Q: What does r2SCAN on r2SCAN+rVV10 geometries give for a free-standing (110) film of 8 cation layers cut from monoclinic (P21/c) HfO2 (with 3 NH3 taken up on each face per 38 Å² cell) (remark: not checked against measurements; some molecules are loosely bound and turn easily; sensitive to the arrangement of H)?
A: The magnitude of the difference between its faces' vacuum levels is 0.01 eV.

Task: estimate the HSE06 on r2SCAN+rVV10 geometries result for an unsupported 2-cation-layer Hf0.5Zr0.5O2 (111) slab cleaved from the monoclinic P21/c phase (hafnium and zirconium occupying alternate planes, 4 H2O added to each face of the 49 Å² cell) (remark: not checked against measurements; sensitive to the arrangement of H).
Answer: magnitude of the difference between its faces' vacuum levels 0.16 eV and change in ionisation energy from the bare film (from the bulk band edge, mean of both faces) -0.82 eV

Q: What does PBEsol on r2SCAN+rVV10 geometries give for an unsupported 6-cation-layer ZrO2 (001) slab cleaved from the monoclinic P21/c phase (2 H2O adsorbed on each surface per 27 Å² cell) (remark: not checked against measurements; sensitive to the arrangement of H)?
A: The magnitude of the difference between its faces' vacuum levels is 0.01 eV.